Computed values

With r2SCAN ΔSCF on HSE06 geometries, we obtain for a Hf atom (bonded to 6 O at 1.97 to 2.19 Å; 2.7 Å from the defect's centre; 1.7 Å into the monoclinic HfO2 from the interface) at interstitial H (charge +1; 0.2 Å into the monoclinic HfO2 from the interface) in a stack of monoclinic HfO2(001) on amorphous SiO2 (remark: atoms' shifts narrowly missed their lab check; one small model of the interface; the frozen core made Hf's shifts 21% too large in test molecules) a core-level Hf 4f binding-energy shift (relative to the mean line inside the monoclinic HfO2 without the defect) of 0.45 eV.
With HSE06 ΔSCF, we obtain for a Hf atom (bonded to 5 O at 1.98 to 2.25 Å; 2.0 Å from the defect's centre; 2.7 Å into the amorphous HfO2 from the SiO2/HfO2 interface nearest the channel's upper face) at an O vacancy (charge 0; 3.5 Å into the amorphous HfO2 from the SiO2/HfO2 interface nearest the channel's upper face) in a stack of HfO2/SiO2 on Si(001) (remark: atoms' shifts narrowly missed their lab check; one small model of the interface; without the defect, a final state kept from drawing electrons into an empty level; a final state kept from drawing electrons into an empty level; the frozen core made Hf's shifts 21% too large in test molecules) a core-level Hf 4f binding-energy shift (relative to the same atom without the defect) of -0.74 eV.